First-principles data

crystal	symmetry	system	theory	remark	result
Pr4Ga2O9	P21/c	Ga on Pr's site, site 4e at 0.17 0.62 0.57	r2SCAN with HSE06 band edges	4f levels left out	transition level above valence band (+3/+2) 0.78 eV; transition level below conduction band (+3/+2) 4.38 eV; transition level above valence band (+2/0) 1.10 eV; transition level below conduction band (+2/0) 4.05 eV; transition level above valence band (0/-2) 4.20 eV; transition level below conduction band (0/-2) 0.96 eV
Heusler Ni2TiGa	Fm-3m	(110) surface, ending in Ni2TiGa over Ni2TiGa	r2SCAN	-	tensile surface stress averaged over directions 3.1 N/m
CuSScSe2Sr	Cmcm, no. 63	N_S center	HSE06	-	transition level above valence band (0/-1) 0.02 eV; transition level below conduction band (0/-1) 1.59 eV
SrCa5S6	C2/m	Li on Sr's site	r2SCAN with HSE06 band edges	-	zero phonon line (electron capture at charge 0) 2.97 eV; relaxation energy (electron capture at charge 0) 0.53 eV; mean phonon energy (electron capture at charge 0) 31 meV; lower bound on the Huang Rhys factor (electron capture at charge 0) 17.0; classical barrier to nonradiative capture (electron capture at charge 0) 2.83 eV; emission peak if radiative (electron capture at charge 0) 2.44 eV